DFT results

Within DFT-r2SCAN, an O atom (bonded to 2 Ga and 1 Zn at 1.85 to 1.92 Å) (the 3rd highest in coupling of 3 such) in amorphous phase of In-Ga-Zn-O with 1:3:2 cation stoichiometry (defect-free quenched configuration #7) (remark: such values missed their lab check; a learned potential made the glass) is found to have a NQCC C_Q for ¹⁷O of 3.91 MHz and an asymmetry parameter of the nuclear quadrupole interaction of 0.06.

Within HSE06 on r2SCAN geometries, an O atom (bonded to 1 In and 2 Ga at 1.85 to 2.06 Å) in amorphous InGaZnO4 (defect-free, quenched sample 4) (remark: such values missed their lab check; a learned potential made the glass) is found to have a NQCC C_Q for ¹⁷O of 2.95 MHz.

Within HSE06 on r2SCAN geometries, an O atom (bonded to 1 In and 3 Zn; 2.67 Å from the defect) at an O vacancy (charge +2; the missing O was bonded to 4 Zn; nearest metals Zn at 2.0 Å, Zn at 2.1 Å, Zn at 2.2 Å, Zn at 2.8 Å and Zn at 3.3 Å) in amorphous phase of In-Ga-Zn-O with 1:1:4 cation stoichiometry (remark: such values missed their lab check; a learned potential made the glass) is found to have a NQCC C_Q for ¹⁷O of -1.59 MHz.

An O atom (bonded to 2 In and 1 Ga; 1.73 Å from the defect) at interstitial H (charge +1; as a hydroxyl; nearest metals In at 2.7 Å, Ga at 2.7 Å, In at 2.7 Å, Ga at 2.8 Å and In at 2.9 Å) in amorphous InGaO_x (In/Ga = 1/1) was studied in HSE06 on r2SCAN geometries (remark: such values missed their lab check; a learned potential made the glass; includes a lasting rearrangement of the glass), where its NQCC C_Q for ¹⁷O equals 4.69 MHz.

Within DFT-r2SCAN, an O atom (bonded to 2 Ga and 1 Zn at 1.85 to 1.95 Å) in amorphous In-Ga-Zn oxide (In:Ga:Zn = 1:2:1) (defect-free, quenched sample 3) (remark: such values missed their lab check; a learned potential made the glass) is found to have a NQCC C_Q for ¹⁷O of 5.11 MHz and an asymmetry parameter of the nuclear quadrupole interaction of 0.60.

Within LAK on r2SCAN geometries, an O atom (bonded to 1 In, 1 Ga and 2 Zn; 2.94 Å from the defect) at an O vacancy holding one H (charge +1; as H on metal; the missing O was bonded to 3 In and 1 Zn; nearest metals Zn at 1.9 Å, In at 2.1 Å, In at 2.5 Å, In at 2.6 Å and Zn at 3.5 Å) in amorphous phase of In-Ga-Zn-O with 2:1:1 cation stoichiometry (remark: such values missed their lab check; a learned potential made the glass) is found to have a NQCC C_Q for ¹⁷O of 2.52 MHz.

Within HSE06 on r2SCAN geometries, an O atom (bonded to 1 In, 1 Ga and 1 Zn; 3.26 Å from the defect) at an O vacancy holding one H (charge +1; as H on metal; the missing O was bonded to 2 Ga and 1 Zn; nearest metals Ga at 1.8 Å, Ga at 2.1 Å, Ga at 3.2 Å, Zn at 3.4 Å and Zn at 3.4 Å) in amorphous phase of In-Ga-Zn-O with 1:1:2 cation stoichiometry (remark: such values missed their lab check; a learned potential made the glass; includes a lasting rearrangement of the glass) is found to have a NQCC C_Q for ¹⁷O of 5.14 MHz.

An O atom (bonded to 2 Ga and 1 Zn at 1.81 to 1.96 Å) in amorphous GaZnO_x (Ga/Zn = 1/1) (defect-free quenched configuration #2) was studied in DFT-r2SCAN (remark: such values missed their lab check; a learned potential made the glass), where its NQCC C_Q for ¹⁷O equals 5.06 MHz and its asymmetry parameter of the nuclear quadrupole interaction equals 0.43.

An O atom (bonded to 2 In and 2 Zn; 3.60 Å from the defect) at an O vacancy (charge +2; the missing O was bonded to 4 In; nearest metals In at 2.0 Å, In at 2.3 Å, In at 2.4 Å, In at 2.4 Å and Ga at 3.3 Å) in amorphous phase of In-Ga-Zn-O with 3:1:2 cation stoichiometry was studied in LAK on r2SCAN geometries (remark: such values missed their lab check; a learned potential made the glass; includes a lasting rearrangement of the glass), where its NQCC C_Q for ¹⁷O equals 2.08 MHz.

Within DFT-r2SCAN, an O atom (bonded to 4 In; 2.68 Å from the defect) at interstitial H (charge -1; as H on metal; nearest metals In at 1.8 Å, In at 1.9 Å, In at 3.2 Å, In at 3.3 Å and In at 3.4 Å) in amorphous-phase In2O3 (remark: such values missed their lab check; a learned potential made the glass; usually not the lowest form at this charge; includes a lasting rearrangement of the glass; the sign means little, as η is near 1) is found to have a NQCC C_Q for ¹⁷O of 1.70 MHz and an asymmetry parameter of the nuclear quadrupole interaction of 1.

An O atom (of a hydroxyl; neighbours Ga at 1.96 Å (which has 5 O), In at 2.37 Å (5 O), In at 2.40 Å (6 O); H at 0.976 Å; 0.98 Å from the defect) at interstitial H (charge +1; as a hydroxyl; nearest metals Ga at 2.4 Å, In at 2.6 Å, In at 2.7 Å, In at 3.0 Å and Ga at 3.3 Å) in amorphous In-Ga-Zn oxide (In:Ga:Zn = 2:2:1) was studied in HSE06 on r2SCAN geometries (remark: such values missed their lab check; a learned potential made the glass; includes a lasting rearrangement of the glass), where its NQCC C_Q for ¹⁷O equals 5.41 MHz and its asymmetry parameter of the nuclear quadrupole interaction equals 0.77.

Within r2SCAN with semicore states, an O atom (bonded to 2 In and 1 Zn at 1.99 to 2.11 Å) in amorphous In-Zn oxide (In:Zn = 2:1) (defect-free, quenched sample 2) (remark: such values missed their lab check; a learned potential made the glass) is found to have a NQCC C_Q for ¹⁷O of 5.29 MHz.

Within HSE06 on r2SCAN geometries, an O atom (bonded to 1 In, 1 Ga and 1 Zn at 1.80 to 2.12 Å) in amorphous phase of In-Ga-Zn-O with 4:2:3 cation stoichiometry (defect-free quenched configuration #6) (remark: such values missed their lab check; a learned potential made the glass) is found to have a NQCC C_Q for ¹⁷O of 4.01 MHz.

An O atom (bonded to 3 In and 1 Zn; 2.62 Å from the defect) at interstitial H (charge -1; as H on metal; nearest metals Zn at 1.6 Å, Zn at 1.8 Å, In at 2.6 Å, In at 2.8 Å and Zn at 3.2 Å) in amorphous In-Zn oxide (In:Zn = 1:1) was studied in DFT-r2SCAN (remark: such values missed their lab check; a learned potential made the glass; usually not the lowest form at this charge; includes a lasting rearrangement of the glass), where its NQCC C_Q for ¹⁷O equals -1.95 MHz and its asymmetry parameter of the nuclear quadrupole interaction equals 0.52.

Within DFT-r2SCAN, an O atom (bonded to 3 Ga; 2.96 Å from the defect) at an O vacancy holding two H (charge +2; as one H on metal and a hydroxyl; the missing O was bonded to 3 Ga; nearest metals Ga at 1.8 Å, Ga at 1.9 Å, Ga at 2.2 Å, Ga at 3.4 Å and Ga at 3.7 Å) in amorphous GaZnO_x (Ga/Zn = 5/1) (remark: such values missed their lab check; a learned potential made the glass) is found to have a NQCC C_Q for ¹⁷O of 4.12 MHz and an asymmetry parameter of the nuclear quadrupole interaction of 0.24.

An O atom (bonded to 2 In and 1 Zn at 2.04 to 2.08 Å) in amorphous In-Zn oxide (In:Zn = 5:1) (defect-free, quenched sample 2) was studied in r2SCAN with semicore states (remark: such values missed their lab check; a learned potential made the glass), where its NQCC C_Q for ¹⁷O equals 2.70 MHz.